Computed values

According to r2SCAN with half a core hole, an O atom (of a hydroxyl; neighbours Zn at 2.12 Å (which has 4 O), In at 2.29 Å (5 O), In at 2.60 Å (6 O); H at 0.986 Å; 0.99 Å from the defect) at interstitial H (charge +1; as a hydroxyl; nearest metals Zn at 2.6 Å, Zn at 2.6 Å, In at 2.8 Å, In at 2.9 Å and Ga at 3.2 Å) in a-InGaZnO4 at a low density of 5.24 g/cm³ (remark: such values missed their lab check; a learned potential made the glass) has an E_onset(with defect) − E_onset(without defect) for the same atom's O K-edge absorption of 1.42 eV and a centre-of-gravity shift of the O K-edge absorption spectrum with respect to the same atom in the defect-free cell of 1.17 eV.

According to r2SCAN with a full core hole, an O atom (neighbours Ga at 1.84 Å (which has 4 O), Ga at 1.89 Å (4 O), In at 2.20 Å (5 O); 2.44 Å from the defect) at an O vacancy (charge +2; the missing O was bonded to 3 Ga; nearest metals Ga at 2.1 Å, Ga at 2.6 Å, Ga at 2.7 Å, Ga at 3.1 Å and Ga at 3.4 Å) in amorphous indium-gallium oxide (1:5 In:Ga) (remark: such values missed their lab check; a learned potential made the glass; includes a lasting rearrangement of the glass) has an E_onset(with defect) − E_onset(without defect) for the same atom's O K-edge absorption of 0.43 eV and a centre-of-gravity shift of the O K-edge absorption spectrum with respect to the same atom in the defect-free cell of -0.42 eV.

According to r2SCAN with half a core hole, an O atom (neighbours Zn at 1.91 Å (which has 4 O), Zn at 1.96 Å (3 O), Zn at 2.00 Å (4 O), Zn at 2.14 Å (4 O); 2.91 Å from the defect) at an O vacancy (charge +2; the missing O was bonded to 3 Zn; nearest metals Zn at 1.8 Å, Zn at 1.9 Å, Ga at 3.0 Å, Ga at 3.1 Å and Ga at 3.2 Å) in amorphous gallium-zinc oxide (1:2 Ga:Zn) (remark: such values missed their lab check; a learned potential made the glass; includes a lasting rearrangement of the glass) has an E_onset(with defect) − E_onset(without defect) for the same atom's O K-edge absorption of 0.28 eV and a centre-of-gravity shift of the O K-edge absorption spectrum with respect to the same atom in the defect-free cell of 0.18 eV.

According to LAK with a full core hole on r2SCAN geometries, an O atom (neighbours Ga at 1.85 Å (which has 4 O), In at 2.19 Å (6 O), In at 2.22 Å (4 O); 3.24 Å from the defect) at an O vacancy (charge 0; the missing O was bonded to 3 In and 1 Zn; nearest metals In at 1.9 Å, Zn at 1.9 Å, In at 2.1 Å, In at 3.2 Å and Zn at 3.5 Å) in a-InGaZnO (In:Ga:Zn = 3:2:1) (remark: such values missed their lab check; a learned potential made the glass; it may ionize in a larger cell) has an E_onset(with defect) − E_onset(without defect) for the same atom's O K-edge absorption of -0.10 eV and a centre-of-gravity shift of the O K-edge absorption spectrum with respect to the same atom in the defect-free cell of 0.04 eV.

At the LAK with a full core hole on r2SCAN geometries level, an O atom (neighbours Zn at 1.94 Å (which has 4 O), Zn at 1.99 Å (4 O), Zn at 2.06 Å (4 O), Zn at 2.07 Å (4 O); 3.94 Å from the defect) at an O vacancy (charge 0; the missing O was bonded to 4 Zn; nearest metals Zn at 1.2 Å, Zn at 1.5 Å, Zn at 2.6 Å, Zn at 3.0 Å and Zn at 3.0 Å) in amorphous indium-zinc oxide (1:3 In:Zn) (remark: such values missed their lab check; a learned potential made the glass; it may ionize in a larger cell; includes a lasting rearrangement of the glass) shows an E_onset(with defect) − E_onset(without defect) for the same atom's O K-edge absorption of -0.15 eV and a centre-of-gravity shift of the O K-edge absorption spectrum with respect to the same atom in the defect-free cell of -0.13 eV.

At the LAK with a full core hole on r2SCAN geometries level, an O atom (neighbours Ga at 1.85 Å (which has 4 O), Ga at 1.91 Å (5 O), Ga at 1.96 Å (5 O); 2.31 Å from the defect) at an O vacancy (charge +2; the missing O was bonded to 4 Ga; nearest metals Ga at 2.1 Å, Ga at 2.2 Å, Ga at 2.3 Å, Ga at 2.5 Å and Ga at 3.4 Å) in amorphous Ga2O3 (remark: such values missed their lab check; a learned potential made the glass) shows an E_onset(with defect) − E_onset(without defect) for the same atom's O K-edge absorption of 0.57 eV and a centre-of-gravity shift of the O K-edge absorption spectrum with respect to the same atom in the defect-free cell of -0.08 eV.

At the LAK with a full core hole on r2SCAN geometries level, an O atom (of a hydroxyl; neighbours In at 2.03 Å (which has 4 O), In at 2.17 Å (6 O); H at 0.969 Å; 0.97 Å from the defect) at interstitial H (charge +1; as a hydroxyl; nearest metals In at 2.4 Å, In at 2.4 Å, In at 3.0 Å, Ga at 3.1 Å and Ga at 3.1 Å) in amorphous In-Ga oxide (In:Ga = 2:1) (remark: such values missed their lab check; a learned potential made the glass) shows an E_onset(with defect) − E_onset(without defect) for the same atom's O K-edge absorption of 1.51 eV and a centre-of-gravity shift of the O K-edge absorption spectrum with respect to the same atom in the defect-free cell of 0.85 eV.

According to r2SCAN with a full core hole, an O atom (of a hydroxyl; neighbours Ga at 1.83 Å (which has 4 O), Zn at 1.92 Å (4 O); H at 0.981 Å; 0.98 Å from the defect) at interstitial H (charge +1; as a hydroxyl; nearest metals Ga at 2.4 Å, Zn at 2.6 Å, Ga at 2.7 Å, Ga at 2.9 Å and Zn at 3.0 Å) in a-InGaZnO (In:Ga:Zn = 1:3:2) (remark: such values missed their lab check; a learned potential made the glass) has an E_onset(with defect) − E_onset(without defect) for the same atom's O K-edge absorption of 2.09 eV and a centre-of-gravity shift of the O K-edge absorption spectrum with respect to the same atom in the defect-free cell of 1.06 eV.